Compound & System & Theory & Remark & Result \\
\hline
bare p(2×2) buckled-dimer (100) surface of germanium modified by adding 3.1 fluorine atoms per square nanometer & recoil ejection of F from the surface, momentum imparted along the outward normal to the topmost atom, F, held to the surface by 1 F-Ge bond, 1.28 nm² surface cell at 0 K & r²SCAN+rVV10 on r²SCAN geometries & the same calculation in r2SCAN missed its lab check on differences between elements' cohesive energies & frozen-atom removal energy (to take neutral F far away with every atom frozen) 4.78 eV \\
amorphous HfO2 with 6.7 OH per nm², then modified (added HCl: 6.7 per nm²) & recoil ejection of H3O from the surface, outward-normal kick to the whole H$_{3}$O, not covalently bound, O 0.41 Å below the topmost atom, 1.19 nm² surface cell at 0 K & r²SCAN+rVV10 on r²SCAN geometries & not checked against measurements; it's an ion on the surface but leaves neutral, so this includes moving an electron; a learned potential made the glass & frozen-atom removal energy (to take neutral H3O far away with every atom frozen) 6.82 eV \\